{"formula": "4H-Ge", "case": "under biaxial strain of +2.25% in the (0001) plane, other dimensions fixed", "xc": "GFN1-xTB (tight binding)", "remark": "without LO-TO splitting", "highest zone-center phonon frequency [cm-1]": 204, "measured": "unstrained Ge (diamond, Fd-3m): highest zone-centre phonon = 300.6 cm⁻¹ (Raman)"}